First-principles data

1. monoclinic HfO2 (P21/c), Rh on Hf's site, charge -3, atom: Hf with 7 O at 2.06 to 2.31 Å and 1 Rh at 2.70 Å, 2.7 Å from the defect: r²SCAN ΔSCF (remark: such values missed their lab check, which had only other elements; the frozen core may make Hf's shifts 10 to 20% too large) Hf 4f binding energy shift with respect to the pristine bulk -1.03 eV, initial-state component of the hafnium 4f XPS chemical shift, referenced to the defect-free host -0.75 eV, final-state relaxation contribution to the Hf 4f BE shift from the perfect-lattice value -0.28 eV